Simulation summary

## needle-like SrHfSe3 (Pnma)
r2SCAN+rVV10 results
magnetization M: 0.00 μB per atom

## orthorhombic CaSnN2 (Pna21)
r2SCAN results
magnetization M: 0.00 μB per atom

## orthorhombic Nd2TiO2Se3 (C2221)
r2SCAN results
remark: 4f moments left out
magnetization M: 0.00 μB per atom

## rhombohedral SrCaNF (R3m)
r2SCAN+rVV10 results
magnetization M: 0.00 μB per atom

## trigonal Sc2Hf3Ti7N12 (P-3m1)
r2SCAN results
magnetization M: 0.00 μB per atom

## trigonal Y2CF2 (P-3m1)
r2SCAN results
magnetization M: 0.00 μB per atom

## rhombohedral LiGeBr3 (R-3)
PBEsol results
magnetization M: 0.00 μB per atom

## monoclinic Li2NbOF5 (Cm)
r2SCAN results
magnetization M: 0.00 μB per atom